At the PBEsol level, Ba5SrTi4O14 (space group Amm2) (at 4.5 GPa) shows a computed smallest direct gap of 1.950 eV. At the PET-OMat-S (machine-learned potential) level, cubic FeBaO3 (+1.2% [111] uniaxial strain) shows a strain energy of 1.204 meV atom⁻¹ and a uniaxial tensile stress (negative in compression) of 2.442 GPa. According to r2SCAN, rhombohedral BiSn2LaO6 (space group R-3, #148) (+1% [11-20] uniaxial strain) has a strain energy of 0.230 meV atom⁻¹ and a uniaxial tensile stress (negative in compression) of 0.553 GPa. According to TASK, orthorhombic SnZrPb2O6 (space group Pmm2, #25) has a directionally averaged hole effective mass (harmonic mean) of 1.089 mₑ. At the mBEEF level, hexagonal Pb5Ba (space group P6/mmm, #191) shows a computed band gap of 0.00 eV. According to r2SCAN, hexagonal Ti4GeC2P (space group P-6m2, #187) (-1% [11-20] uniaxial strain) has a density of electronic states g(E) within roughly 0.2 eV on either side of the Fermi level of 0.377 states/eV per atom, a strain energy of 1.165 meV atom⁻¹ and a uniaxial tensile stress (negative in compression) of -2.802 GPa. At the rSCAN level, orthorhombic TiZrO4 (space group Pmmm, #47) (+1.2% [010] uniaxial strain) (remark: doubtful) shows a CBM effective mass of 0.95 mₑ. According to MACE-MPA-0 (machine-learned potential), orthorhombic Co3Fe3Mn (space group Fmm2, #42) has an isotropic shear modulus μ (Hill approximation) of 71.51 GPa, an aggregate Young's modulus Y (VRH) of 187.4 GPa, a Poisson's ratio (Voigt–Reuss–Hill average) of 0.310, a longitudinal acoustic velocity (polycrystalline average) of 5.622 km/s, a transverse acoustic velocity vT in polycrystalline form of 2.950 km/s and a Debye temperature ΘD from the average sound velocity of 434.8 K. According to rev-vdW-DF2, hexagonal ZrPo (space group P63/mmc, #194) has a minimum optical phonon frequency ω_min at the Γ point (imaginary modes negative) of 74.02 cm-1. At the r2SCAN level, Mn4Fe2GeSi (space group P-4m2) (-3.6% biaxial strain in the (001) plane) (remark: doubtful) shows a net spin moment of 0.50 μB per atom. At the HSE06 level, rhombohedral GaAl4P4Bi (space group R3m, #160) (remark: doubtful: it includes the strain energy of another functional's geometry) shows a formation energy from the elements of -0.46 eV atom⁻¹. According to HSE06, monoclinic Ni3PdTi2HfP4 (space group Pm, #6) (external pressure of 2 GPa) has a density of electronic states g(E) within roughly 0.4 eV on either side of the Fermi level of 0.168 states/eV per atom. According to PBEsol, hexagonal Hf2N2Se (space group P63/mmc, #194) (biaxial ε∥ = -0.8%, (0001) plane) has a directionally averaged hole effective mass (harmonic mean) of 0.388 mₑ, a strain energy of 2.355 meV atom⁻¹ and a half-trace of the in-plane stress tensor (compression negative) of -3.021 GPa. At the PBEsol+SOC level, tetragonal PbS2 (space group P4/nmm, #129) (in the unit cell of NpS2) shows a computed band gap of 0.00 eV. According to evGW@r2SCAN, monoclinic Ag3K2CsC6 (space group C2/m, #12) has a computed band gap of 4.91 eV. At the SevenNet-l3i5 (machine-learned potential) level, orthorhombic Pb2NiBa (space group Cmcm, #63) shows a B0 of 42 GPa. According to HSE06, orthorhombic KCsAs3 (space group Fmmm, #69) (in the unit cell of CsKSb3) has a computed band gap of 0.92 eV. At the r2SCAN level, tetragonal SnPb4S3Se2 (space group I4/mmm, #139) (+3.6% equibiaxial strain in (110), other strain components zero) shows a mean distance to the closest neighbouring atom of 2.951 Å, a shortest bond length from Sn to its first coordination sphere of 3.012 Å and a d_max from Sn to its first coordination shell of 3.127 Å. According to r2SCAN, CePtSi (space group I41md) (at 3 GPa) has a density of electronic states g(E) within roughly 0.2 eV on either side of the Fermi level of 1.466 states/eV per atom. At the SevenNet-0 (machine-learned potential) level, tetragonal GaRu3Cr2 (space group P4/mmm, #123) shows a formation energy from the elements of -0.13 eV atom⁻¹. According to r2SCAN, tetragonal CuPN2 (space group I-42d, #122) (biaxial ε∥ = +0.8%, (100) plane) has a strain energy of 1.186 meV atom⁻¹ and a half-trace of the in-plane stress tensor (compression negative) of 2.785 GPa. According to WC, rhombohedral HgCsN3O6 (space group R3, #146) (biaxial ε∥ = -4.5%, (0001) plane) (remark: doubtful) has a directionally averaged hole effective mass (harmonic mean) of 1.261 mₑ. According to MACE-MPA-0 (machine-learned potential), orthorhombic CoMn (space group Pnma, #62) has an isotropic shear modulus μ (Hill approximation) of 84.55 GPa, an aggregate Young's modulus Y (VRH) of 209.4 GPa, a Poisson's ratio (Voigt–Reuss–Hill average) of 0.238, a longitudinal acoustic velocity (polycrystalline average) of 5.251 km/s, a transverse acoustic velocity vT in polycrystalline form of 3.078 km/s and a Debye temperature ΘD from the average sound velocity of 462.6 K. According to AM05, orthorhombic Al2FeLa3O9 (space group Cmmm, #65) (+1.6% [010] uniaxial strain) has a density of electronic states g(E) within roughly 0.4 eV on either side of the Fermi level of 0.180 states/eV per atom, a spin polarisation of the electronic states near the Fermi level of -45.19 % and a highest spin moment of any atom of 3.389 μB. At the LDA level, Sc4AsSe4 (space group C2/m) shows a density of electronic states g(E) within roughly 0.2 eV on either side of the Fermi level of 0.255 states/eV per atom. At the RPA@r2SCAN level, monoclinic HfSeTe (space group P21/m, #11) shows a formation energy from the elements of -1.19 eV atom⁻¹. At the PET-OMat-S (machine-learned potential) level, trigonal TiV2Si2C5 (space group P3m1, #156) shows an isotropic shear modulus μ (Hill approximation) of 61.89 GPa, an aggregate Young's modulus Y (VRH) of 167.1 GPa, an elastic modulus C11 of 315.6 GPa, an elastic modulus C12 of 116.0 GPa, an elastic modulus C13 of 122.0 GPa and an elastic modulus C33 of 319.9 GPa. According to SCAN+rVV10, C6H14Cl4CoN2 (space group P21/c) (remark: doubtful: it includes the strain energy of another functional's geometry) has a formation energy from the elements of -0.41 eV atom⁻¹. At the r2SCAN level, monoclinic Sn3Pt2 (space group P21/m, #11) (biaxial ε∥ = +3%, (010) plane) shows a d_max from Pt to its first coordination shell of 3.400 Å and a strain perpendicular to the (010) plane of -4.236 %. According to PBEsol, orthorhombic Gd3CaSe4 (space group Cmmm, #65) (remark: not the ground state) has a computed band gap of 0.00 eV. At the SevenNet-l3i5 (machine-learned potential) level, MgMnAu2 (space group Fm-3m) shows a formation energy from the elements of -0.35 eV atom⁻¹. According to LDA, C10H4Br2N4S4 (space group P21/c) (at 2 GPa) has a computed band gap of 1.21 eV.